First-principles data

Q: What does TASK give for a Se vacancy with added N near the interface of amorphous HfO2 on monolayer WSe2 (defect depth 1.6 Å from interface 1, host monolayer WSe2) (remark: one site in one model; the same calculation in HSE06 missed its lab check)?
A: The transition level above valence band of monolayer WSe2 (0/-1) is 0.31 eV.